With r2SCAN-D4//ωB97X-D3(BJ), we obtain for the gas-phase ion-pair formation e⁻ + Rh(C5Me5)(CO)2 → Rh(C5Me5)(CO)⁻ + CO⁺ + e⁻ (remark: not checked against measurements) a thermochemical threshold energy at 0 K of 15.03 eV. With B2GP-PLYP-D3(BJ)//ωB97X-D3(BJ), we obtain for the gas-phase dissociative ionization e⁻ + B(OEt)2 → B(OEt)⁺ + OEt + 2 e⁻ (remark: not checked against measurements; a structure keeps a stray imaginary mode) a thermochemical threshold energy at 0 K of 12.25 eV. Calculations on dissociative electron attachment to gas-phase CHF2CN producing CHF2⁻ and CN (parent molecule: difluoroacetonitrile) with PBE0-D3(BJ)//ωB97X-D3(BJ) (remark: not checked against measurements) yield a thermochemical threshold energy at 0 K of 4.38 eV. With r2SCAN-D4//ωB97X-D3(BJ), we obtain for dissociative electron attachment to gas-phase Ge(SiH3)2 producing Ge(SiH3)⁻ and SiH3 (remark: not checked against measurements) a thermochemical threshold energy at 0 K of 0.55 eV. With B2GP-PLYP-D3(BJ)//ωB97X-D3(BJ), we obtain for the gas-phase dissociative electron attachment e⁻ + GeH(vinyl) → Ge(vinyl)⁻ + H (remark: not checked against measurements) a thermochemical threshold energy at 0 K of 1.88 eV. Calculations on the gas-phase dissociative ionization e⁻ + Ru(Me-amd)2(CO) → Ru(Me-amd)2 + CO⁺ + 2 e⁻ (Me-amd: N,N'-dimethylacetamidinato) with B2GP-PLYP-D3(BJ)//ωB97X-D3(BJ) (remark: not checked against measurements) yield a thermochemical threshold energy at 0 K of 15.99 eV. With B2GP-PLYP-D3(BJ)//ωB97X-D3(BJ), we obtain for the gas-phase dissociative electron attachment e⁻ + Se(vinyl) → Se + C2H3⁻ (remark: not checked against measurements) a thermochemical threshold energy at 0 K of 2.56 eV. Calculations on the gas-phase dissociative ionization e⁻ + SiF3(OMe) → SiF3 + OCH3⁺ (rearranged) + 2 e⁻ with CCSD(T)//ωB97X-D3(BJ) (remark: not checked against measurements) yield a thermochemical threshold energy at 0 K of 12.63 eV. With B2GP-PLYP-D3(BJ)//ωB97X-D3(BJ), we obtain for the gas-phase dissociative electron attachment e⁻ + Sb(NMe2)3 → Sb(NMe2)2⁻ + NMe2 (remark: not checked against measurements) a thermochemical threshold energy at 0 K of 1.32 eV. With CCSD(T)//ωB97X-D3(BJ), we obtain for the gas-phase dissociative electron attachment e⁻ + Me2NNH2 → (CH3)2NNH + H⁻ (parent molecule: 1,1-dimethylhydrazine) (remark: not checked against measurements) a thermochemical threshold energy at 0 K of 2.70 eV. With PBE0-D3(BJ)//ωB97X-D3(BJ), we obtain for the gas-phase dissociative electron attachment e⁻ + Ta(NtBu)(NH2)3 → Ta(NH2)3 + NtBu⁻ (remark: not checked against measurements) a thermochemical threshold energy at 0 K of 5.90 eV. With ωB97M-V//ωB97X-D3(BJ), we obtain for the ionizing electron–InO2 collision yielding an InO cation made of loosely bound fragments, neutral O and 2 free electrons in the gas phase (remark: not checked against measurements) a thermochemical threshold energy at 0 K of 11.15 eV. Calculations on the gas-phase dissociative electron attachment e⁻ + MoO2(NEt2) → MoO2⁻ + NEt2 with PBE0-D3(BJ)//ωB97X-D3(BJ) (remark: not checked against measurements) yield a thermochemical threshold energy at 0 K of 1.74 eV. Calculations on the gas-phase ion-pair dissociation e⁻ + MoO2HCl → Mo(O)HCl⁺ (rearranged) + O⁻ + e⁻ with CCSD(T)//ωB97X-D3(BJ) (remark: not checked against measurements; some of this molecule's thresholds have a large triples correction) yield a thermochemical threshold energy at 0 K of 13.69 eV. With r2SCAN-D4//ωB97X-D3(BJ), we obtain for the gas-phase dissociative electron attachment e⁻ + NbO → Nb⁻ + O (remark: not checked against measurements; an atom's spin-orbit lowering may be too small) a thermochemical threshold energy at 0 K of 7.06 eV. With B2GP-PLYP-D3(BJ)//ωB97X-D3(BJ), we obtain for the gas-phase dissociative ionization e⁻ + WOCl4(PMe3) → WOCl3(PMe3)⁺ + Cl + 2 e⁻ (remark: not checked against measurements) a thermochemical threshold energy at 0 K of 9.59 eV.